[r2SCAN+rVV10] Fm-3m KI(110) covered by Fm-3m NaCl(100), lattice match 2: work of separation = 0.237 J/m², shortest distance across = 3.12 Å, interface dipole = 0.161 eV
[r2SCAN+rVV10 with HSE06 band edges] F-43m GaAs(111)B on R3m InSe(0001): valence offset (film less substrate) = 1.35 eV, conduction offset (film less substrate) = 1.54 eV